clean (100) surface of copper, surface Cu atom (bonded to 8 Cu, and to S of the adsorbate; 0.1 Å above the adsorbate-free surface's top heavy atom) beside intact adsorbed H2S, θ = 0.99 nm⁻² by r²SCAN ΔSCF on r²SCAN+rVV10 geometries -> Cu 2p3/2 BE (vs. EF, one-point calibration to experiment) 932.70 eV, Cu 2p3/2 binding energy shift relative to the substrate peak -0.10 eV, initial-state contribution to the Cu 2p3/2 core-level shift relative to the substrate peak -0.23 eV, relaxation contribution to the Cu 2p3/2 chemical shift with respect to the substrate peak 0.13 eV